Simulation summary

formula	space group	system	functional	remark	binding energy E_b between the vacancy and the He interstitial (zero-point vibrations omitted, positive if binding is favourable) [eV]	He–vacancy binding energy (relative to interstitial He, positive for attraction, with r2SCAN ZPE correction) [eV]
ScAl	Pm-3m	He trapped at a vacancy of Al, He next to 8 Sc and 6 Al	r²SCAN+rVV10 on rescaled r²SCAN geometries	not checked against measurements	1.41	1.47
Ni₂Si	Pnma, orthorhombic	He trapped at a vacancy of Ni, most favorable of the nonequivalent Ni sites, He surrounded by 5 Si and 8 Ni atoms	PBEsol on rescaled r²SCAN geometries	not checked against measurements; includes the vacancy's move to another kind of site	2.93	2.95
W	Pm3̄n, cubic	He trapped at a vacancy, lowest-energy W site, He coordinated by 14 W	r²SCAN+rVV10 on rescaled r²SCAN geometries	not checked against measurements	3.99	4.00